* ordered Mg<sub>0.25</sub>Hg<sub>0.25</sub>Cd<sub>0.5</sub>S (Cm, #8): PBEsol (remark: doubtful: it relaxed to a cell whose proportions differ from the given one's by over 8%) mean atomic volume 24 Å³/atom
* ordered PbS<sub>0.6</sub>Se<sub>0.2</sub>Te<sub>0.2</sub> (Imm2, #44), neutral Va<sub>S</sub> (site 3 of 3), cell size N<sub>atoms</sub> = 30: r2SCAN calculated largest spacing between adjacent energy levels near the Fermi level 0.309 eV, calculated occupied-unoccupied gap 0.309 eV